Compound	Space group	Case	Method	Remark	Result
hafnium nitride (HfN)	Fm-3m, No. 225	N-site Ni (NiN)	PBEsol on r²SCAN geometries	not checked against measurements	solution energy (against bulk Ni and N2) 4.98 eV
cubic boron phosphide	-	B-site Ga (GaB)	r2SCAN	-	distance from the Ga atom to its nearest neighbour, P (charge 0) 2.17 Å; displacement of the Ga atom from the lattice site (charge 0) 0.02 Å
twin boundary in NiSi (MnP-type, twin plane (103))	-	-	r2SCAN	not checked against measurements; a lower structure may exist	grain boundary energy 0.733 J/m²; excess volume per area 0.12 Å
(101) face of alpha-cristobalite SiO2 with 2.4 O-bound trimethylsilyl groups and 2.4 OH groups per square nanometre	-	surface O atom (bonded to Si, and to Si of the adsorbate; 3.3 Å below the adsorbate-free surface's top heavy atom) beside the adsorbed product of the step O-H* + SiMe3(NMe2) → O-SiMe3* + HNMe2, at a coverage of 0.61/nm²	r²SCAN+rVV10	one of several forms of this termination; the product may have lower forms	bond length O-Si 1.60 Å; bond length O-Si (to the adsorbate) 1.66 Å
bare Cu(111)	-	full inhibitor layer of pyridine (bound by pyridine → C5H4N* + ½ H2), 1.48 nm² cell, 4.7 molecules per nm²	r²SCAN+rVV10	the full layer is unfavourable at 200 °C and 100 Pa	work function 2.27 eV
amorphous oxide with a metal composition of In:Ga:Zn = 2:1:1	-	O atom (bonded to 1 In and 3 Zn; 3.16 Å from the defect) at an O vacancy (charge +2; the missing O was bonded to 3 In and 1 Zn; nearest metals In at 2.4 Å, Zn at 2.5 Å, In at 2.6 Å, In at 2.6 Å and In at 3.4 Å)	r2SCAN	such values missed their lab check; a learned potential made the glass	quadrupole coupling C_Q of ¹⁷O -3.91 MHz; field-gradient asymmetry η 0.49
Al(N(CH3)2)(Me-amd)(ads) → Al(N(CH3)2)(ads) + Me-amd(ads) on CoAl(110) (Al/Co termination)	-	Me-amd: N,N'-dimethylacetamidinate	r²SCAN+rVV10//rev-vdW-DF2	the same calculation in rev-vdW-DF2 missed its lab check; the slab's lower magnetic state isn't used	activation barrier from the adsorbed reactant 0.50 eV
gas-phase dissociation Cu(acac)(N2)⁺ → Cu(acac) + N2⁺	-	acac: acetylacetonato	ωB97M-V//ωB97X-D3(BJ)	not checked against measurements	dissociation energy at 0 K 8.85 eV
low-density amorphous structure of InGaZnO4 at 5.24 grams per cubic centimetre	-	In atom (neighbours O at 2.05, 2.17, 2.18, 2.19, 2.29 and 2.60 Å; nearest metal Zn at 3.14 Å; 4.47 Å from the defect) at an O vacancy (charge +1; the missing O was bonded to 2 Ga and 1 Zn; nearest metals Ga at 1.8 Å, Ga at 1.8 Å, Zn at 2.2 Å, Ga at 3.2 Å and In at 3.4 Å)	r2SCAN	a learned potential made the glass; this form is never the stable one in HSE06	net s spin on the atom (in its PAW sphere) 0.003 electrons; net p spin on the atom (in its PAW sphere) 0.002 electrons; net d spin on the atom (in its PAW sphere) 0.001 electrons
the (32-52) twin boundary in WC-type TaN	-	-	PBEsol	not checked against measurements	grain boundary energy 2.824 J/m²
H2SO4 attack on cluster-modeled low-k organosilicate (Si(CH3)3-OSiH3) in water with Si-O bond rupture	-	adduct-free direct pathway, 1 M etchant as a preformed complex, 3 added explicit waters	LC-ωPBE-D3(BJ)/SMD//B3LYP-D4	this method missed its lab check; the change with temperature is unreliable	log10 of the Eyring rate per bond in s⁻¹ (80 °C, 1 mol/L of preassociated etchant) -2.2; log10 of the Eyring rate per bond in s⁻¹ (160 °C, 1 mol/L of preassociated etchant) -0.9
amorphous Si3N4 slab terminated by NH2 (4.3 nm⁻²) and NH (4.3 nm⁻²)	-	reacted HCl (split into Cl (with no bond to the surface) and H (on N)), at a coverage of 0.86/nm²	r²SCAN on r²SCAN+rVV10 geometries	one small patch, and a learned potential made the glass; the surface is metastable, as it has a lower form; other products may be lower	shift of the vacuum level by the adsorbate (relative to the adsorbate-free surface) 1.18 eV